Simulation summary

Within HISS, Cl on O's site in amorphous Ga-Zn oxide (Ga:Zn = 1:1) (remark: a learned potential made the glass; not checked against measurements) is found to have a standard deviation over sites of the reaction energy of filling the O vacancy (from ½Cl2, charge 0 when empty and +1 when filled, Fermi level at the conduction band minimum) of 0.46 eV and a standard deviation over sites of the reaction energy of filling the O vacancy (from ½Cl2, charge +2 when empty and +1 when filled, Fermi level at the conduction band minimum) of 0.64 eV.